{"compound": "TaRhCo2", "space_group": "P4/mmm", "method": "optB88-vdW", "ΔEf [eV atom⁻¹]": -0.4}
{"compound": "Hf₃Be", "space_group": "P6₃/mmc", "method": "DFT (PBE)", "remark": "doubtful: it includes the strain energy of another functional's geometry", "ΔEf [eV atom⁻¹]": 0.1}